{"compound": "PuB2", "space_group": "P6/mmm, #191", "method": "DFT-r2SCAN", "unscreened plasma energy of the conduction electrons [eV]": 3.85, "lowest bulk plasmon energy [eV]": 17.42, "plasmonic FOM (−Re ε/Im ε) at 633 nm": 0.05, "solar absorptance of an opaque sample [%]": 41, "luminous transmittance of a 10 nm thick film [%]": 21, "mean imaginary part of the interband dielectric function from 800 to 2500 nm": 38}
{"compound": "Y2IrIn8", "space_group": "P4/mmm, #123", "method": "DFT-r2SCAN", "unscreened plasma energy of the conduction electrons [eV]": 4.85, "smallest principal Drude plasma energy ħω_p [eV]": 3.53, "lowest bulk plasmon energy [eV]": 12.33, "plasmonic FOM (−Re ε/Im ε) at 633 nm": 0.15, "solar absorptance of an opaque sample [%]": 35, "luminous transmittance of a 10 nm thick film [%]": 17}
{"compound": "Ba3Ge2Sb2", "space_group": "Immm, #71", "method": "r2SCAN+rVV10", "unscreened plasma energy of the conduction electrons [eV]": 2.72, "smallest principal Drude plasma energy ħω_p [eV]": 1.68, "lowest bulk plasmon energy [eV]": 10.32, "solar absorptance of an opaque sample [%]": 59, "luminous transmittance of a 10 nm thick film [%]": 44, "width of the hyperbolic frequency range [eV]": 0.12}
{"compound": "ZnTi2Se4", "space_group": "Fd-3m, #227", "method": "DFT-r2SCAN", "unscreened plasma energy of the conduction electrons [eV]": 1.26, "lowest bulk plasmon energy [eV]": 18.75, "solar absorptance of an opaque sample [%]": 72, "luminous transmittance of a 10 nm thick film [%]": 52, "mean imaginary part of the interband dielectric function from 800 to 2500 nm": 6.0}
{"compound": "Ta2BP", "space_group": "P63/mmc", "method": "DFT-r2SCAN", "unscreened plasma energy of the conduction electrons [eV]": 3.30, "smallest principal Drude plasma energy ħω_p [eV]": 3.16, "lowest bulk plasmon energy [eV]": 21.99, "solar absorptance of an opaque sample [%]": 48, "luminous transmittance of a 10 nm thick film [%]": 26, "width of the hyperbolic frequency range [eV]": 0.00}
{"compound": "BaRhBiAs", "space_group": "P4/nmm, #129", "method": "r2SCAN+rVV10", "unscreened plasma energy of the conduction electrons [eV]": 5.12, "smallest principal Drude plasma energy ħω_p [eV]": 1.07, "lowest bulk plasmon energy [eV]": 11.23, "plasmonic FOM (−Re ε/Im ε) at 633 nm": 0.33, "solar absorptance of an opaque sample [%]": 43, "luminous transmittance of a 10 nm thick film [%]": 49}
{"compound": "LiPuN2", "space_group": "I4_1/amd, #141", "method": "DFT-r2SCAN", "unscreened plasma energy of the conduction electrons [eV]": 1.02, "lowest bulk plasmon energy [eV]": 11.44, "solar absorptance of an opaque sample [%]": 69, "luminous transmittance of a 10 nm thick film [%]": 55, "width of the hyperbolic frequency range [eV]": 0.00, "mean imaginary part of the interband dielectric function from 800 to 2500 nm": 10}
{"compound": "Mg2CuGe", "space_group": "P2_1/m, #11", "method": "DFT-r2SCAN", "unscreened plasma energy of the conduction electrons [eV]": 5.23, "smallest principal Drude plasma energy ħω_p [eV]": 3.81, "lowest bulk plasmon energy [eV]": 13.99, "solar absorptance of an opaque sample [%]": 37, "luminous transmittance of a 10 nm thick film [%]": 21, "width of the hyperbolic frequency range [eV]": 0.00}
{"compound": "Sr2Au4Ge3Sb", "space_group": "P-4m2, #115", "method": "DFT-r2SCAN", "unscreened plasma energy of the conduction electrons [eV]": 4.40, "smallest principal Drude plasma energy ħω_p [eV]": 3.91, "lowest bulk plasmon energy [eV]": 12.41, "plasmonic FOM (−Re ε/Im ε) at 633 nm": 0.27, "solar absorptance of an opaque sample [%]": 40, "luminous transmittance of a 10 nm thick film [%]": 35}
{"compound": "Y8P3NS3", "space_group": "R-3m, #166", "method": "DFT-r2SCAN", "unscreened plasma energy of the conduction electrons [eV]": 3.07, "smallest principal Drude plasma energy ħω_p [eV]": 2.98, "lowest bulk plasmon energy [eV]": 16.53, "solar absorptance of an opaque sample [%]": 56, "luminous transmittance of a 10 nm thick film [%]": 70, "width of the hyperbolic frequency range [eV]": 0.00}
{"compound": "CaAl4", "space_group": "I4/mmm, #139", "method": "DFT-r2SCAN", "unscreened plasma energy of the conduction electrons [eV]": 4.62, "smallest principal Drude plasma energy ħω_p [eV]": 2.94, "lowest bulk plasmon energy [eV]": 13.48, "solar absorptance of an opaque sample [%]": 38, "luminous transmittance of a 10 nm thick film [%]": 12, "width of the hyperbolic frequency range [eV]": 0.16}
{"compound": "HfTiRuIr", "space_group": "F-43m", "method": "DFT-r2SCAN", "unscreened plasma energy of the conduction electrons [eV]": 4.82, "lowest bulk plasmon energy [eV]": 14.34, "solar absorptance of an opaque sample [%]": 46, "luminous transmittance of a 10 nm thick film [%]": 22, "mean imaginary part of the interband dielectric function from 800 to 2500 nm": 24}
{"compound": "Sc2InS", "space_group": "R3m, #160", "method": "DFT-r2SCAN", "unscreened plasma energy of the conduction electrons [eV]": 3.45, "smallest principal Drude plasma energy ħω_p [eV]": 2.31, "lowest bulk plasmon energy [eV]": 13.19, "solar absorptance of an opaque sample [%]": 46, "luminous transmittance of a 10 nm thick film [%]": 28, "width of the hyperbolic frequency range [eV]": 0.00}
{"compound": "Ru2Ir", "space_group": "Cm, #8", "method": "DFT-r2SCAN", "unscreened plasma energy of the conduction electrons [eV]": 7.85, "smallest principal Drude plasma energy ħω_p [eV]": 7.30, "lowest bulk plasmon energy [eV]": 10.84, "solar absorptance of an opaque sample [%]": 28, "luminous transmittance of a 10 nm thick film [%]": 6, "width of the hyperbolic frequency range [eV]": 0.00}
{"compound": "Sc3Hf2NbN6", "space_group": "C2/m, #12", "method": "DFT-r2SCAN", "unscreened plasma energy of the conduction electrons [eV]": 5.17, "smallest principal Drude plasma energy ħω_p [eV]": 4.51, "lowest bulk plasmon energy [eV]": 14.87, "plasmonic FOM (−Re ε/Im ε) at 633 nm": 1.9, "solar absorptance of an opaque sample [%]": 35, "luminous transmittance of a 10 nm thick film [%]": 67}
{"compound": "YCoGa3Ge", "space_group": "I4mm, #107", "method": "DFT-r2SCAN", "unscreened plasma energy of the conduction electrons [eV]": 3.44, "smallest principal Drude plasma energy ħω_p [eV]": 1.81, "lowest bulk plasmon energy [eV]": 15.16, "solar absorptance of an opaque sample [%]": 43, "luminous transmittance of a 10 nm thick film [%]": 19, "width of the hyperbolic frequency range [eV]": 0.00}
{"compound": "HfZr3As2P2", "space_group": "P3m1, #156", "method": "DFT-r2SCAN", "unscreened plasma energy of the conduction electrons [eV]": 3.03, "smallest principal Drude plasma energy ħω_p [eV]": 2.35, "lowest bulk plasmon energy [eV]": 18.93, "solar absorptance of an opaque sample [%]": 46, "luminous transmittance of a 10 nm thick film [%]": 26, "width of the hyperbolic frequency range [eV]": 0.00}
{"compound": "LiLaBi", "space_group": "P6_3/mmc, #194", "method": "r2SCAN+rVV10", "unscreened plasma energy of the conduction electrons [eV]": 2.62, "smallest principal Drude plasma energy ħω_p [eV]": 2.22, "lowest bulk plasmon energy [eV]": 12.79, "solar absorptance of an opaque sample [%]": 58, "luminous transmittance of a 10 nm thick film [%]": 31, "width of the hyperbolic frequency range [eV]": 0.00}
{"compound": "Mg2RhBi5", "space_group": "Cmcm", "method": "r2SCAN+rVV10", "unscreened plasma energy of the conduction electrons [eV]": 3.29, "smallest principal Drude plasma energy ħω_p [eV]": 2.77, "lowest bulk plasmon energy [eV]": 14.33, "plasmonic FOM (−Re ε/Im ε) at 633 nm": 0.22, "solar absorptance of an opaque sample [%]": 37, "luminous transmittance of a 10 nm thick film [%]": 19}
{"compound": "LaIrSn", "space_group": "Pnma, #62", "method": "DFT-r2SCAN", "unscreened plasma energy of the conduction electrons [eV]": 2.90, "smallest principal Drude plasma energy ħω_p [eV]": 2.69, "lowest bulk plasmon energy [eV]": 13.44, "solar absorptance of an opaque sample [%]": 46, "luminous transmittance of a 10 nm thick film [%]": 32, "width of the hyperbolic frequency range [eV]": 0.00}
{"compound": "CaRh6Sb4", "space_group": "P-6m2, #187", "method": "DFT-r2SCAN", "unscreened plasma energy of the conduction electrons [eV]": 2.99, "smallest principal Drude plasma energy ħω_p [eV]": 2.91, "lowest bulk plasmon energy [eV]": 18.72, "solar absorptance of an opaque sample [%]": 48, "luminous transmittance of a 10 nm thick film [%]": 22, "width of the hyperbolic frequency range [eV]": 0.00}
{"compound": "Ti4ZnAlN2", "space_group": "P-6m2, #187", "method": "DFT-r2SCAN", "unscreened plasma energy of the conduction electrons [eV]": 2.40, "smallest principal Drude plasma energy ħω_p [eV]": 1.74, "lowest bulk plasmon energy [eV]": 15.59, "solar absorptance of an opaque sample [%]": 45, "luminous transmittance of a 10 nm thick film [%]": 25, "width of the hyperbolic frequency range [eV]": 0.00}
{"compound": "YTe2", "space_group": "P4/nmm", "method": "r2SCAN+rVV10", "unscreened plasma energy of the conduction electrons [eV]": 5.00, "smallest principal Drude plasma energy ħω_p [eV]": 0.26, "lowest bulk plasmon energy [eV]": 16.41, "solar absorptance of an opaque sample [%]": 53, "luminous transmittance of a 10 nm thick film [%]": 60, "width of the hyperbolic frequency range [eV]": 1.20}
{"compound": "RhGe2", "space_group": "C2/m, #12", "method": "DFT-r2SCAN", "unscreened plasma energy of the conduction electrons [eV]": 3.79, "smallest principal Drude plasma energy ħω_p [eV]": 2.74, "lowest bulk plasmon energy [eV]": 19.32, "solar absorptance of an opaque sample [%]": 47, "luminous transmittance of a 10 nm thick film [%]": 18, "width of the hyperbolic frequency range [eV]": 0.03}
{"compound": "LuNi2B2C", "space_group": "I4/mmm, #139", "method": "DFT-r2SCAN", "unscreened plasma energy of the conduction electrons [eV]": 4.76, "smallest principal Drude plasma energy ħω_p [eV]": 4.63, "lowest bulk plasmon energy [eV]": 20.17, "solar absorptance of an opaque sample [%]": 45, "luminous transmittance of a 10 nm thick film [%]": 27, "width of the hyperbolic frequency range [eV]": 0.00, "experimental value": "plasma energy 4 eV (single crystal)"}
{"compound": "Nb6VSn", "space_group": "Pm-3, #200", "method": "DFT-r2SCAN", "unscreened plasma energy of the conduction electrons [eV]": 2.74, "lowest bulk plasmon energy [eV]": 19.68, "plasmonic FOM (−Re ε/Im ε) at 633 nm": 0.23, "solar absorptance of an opaque sample [%]": 34, "luminous transmittance of a 10 nm thick film [%]": 16, "mean imaginary part of the interband dielectric function from 800 to 2500 nm": 69}
{"compound": "Sc3PtAg2", "space_group": "P4/mmm, #123", "method": "DFT-r2SCAN", "unscreened plasma energy of the conduction electrons [eV]": 5.26, "smallest principal Drude plasma energy ħω_p [eV]": 4.56, "lowest bulk plasmon energy [eV]": 11.42, "plasmonic FOM (−Re ε/Im ε) at 633 nm": 0.58, "solar absorptance of an opaque sample [%]": 39, "luminous transmittance of a 10 nm thick film [%]": 56}
{"compound": "LaRh2PtB", "space_group": "P4/mmm, #123", "method": "DFT-r2SCAN", "unscreened plasma energy of the conduction electrons [eV]": 2.58, "smallest principal Drude plasma energy ħω_p [eV]": 2.12, "lowest bulk plasmon energy [eV]": 13.42, "solar absorptance of an opaque sample [%]": 48, "luminous transmittance of a 10 nm thick film [%]": 18, "width of the hyperbolic frequency range [eV]": 0.00}
{"compound": "Y5Au4Zn", "space_group": "P4/mmm", "method": "DFT-r2SCAN", "unscreened plasma energy of the conduction electrons [eV]": 4.57, "smallest principal Drude plasma energy ħω_p [eV]": 3.93, "lowest bulk plasmon energy [eV]": 12.16, "plasmonic FOM (−Re ε/Im ε) at 633 nm": 0.31, "solar absorptance of an opaque sample [%]": 40, "luminous transmittance of a 10 nm thick film [%]": 45}
{"compound": "La3InB", "space_group": "Pm-3m, #221", "method": "DFT-r2SCAN", "unscreened plasma energy of the conduction electrons [eV]": 3.33, "lowest bulk plasmon energy [eV]": 10.56, "plasmonic FOM (−Re ε/Im ε) at 633 nm": 0.08, "solar absorptance of an opaque sample [%]": 44, "luminous transmittance of a 10 nm thick film [%]": 29, "mean imaginary part of the interband dielectric function from 800 to 2500 nm": 29}
{"compound": "MoPt", "space_group": "Amm2, #38", "method": "DFT-r2SCAN", "unscreened plasma energy of the conduction electrons [eV]": 3.57, "smallest principal Drude plasma energy ħω_p [eV]": 3.43, "lowest bulk plasmon energy [eV]": 12.55, "solar absorptance of an opaque sample [%]": 35, "luminous transmittance of a 10 nm thick film [%]": 10, "width of the hyperbolic frequency range [eV]": 0.00}
{"compound": "Ti2Rh6H", "space_group": "Fm-3m, #225", "method": "DFT-r2SCAN", "unscreened plasma energy of the conduction electrons [eV]": 5.68, "lowest bulk plasmon energy [eV]": 9.27, "plasmonic FOM (−Re ε/Im ε) at 633 nm": 0.05, "solar absorptance of an opaque sample [%]": 35, "luminous transmittance of a 10 nm thick film [%]": 9, "mean imaginary part of the interband dielectric function from 800 to 2500 nm": 37}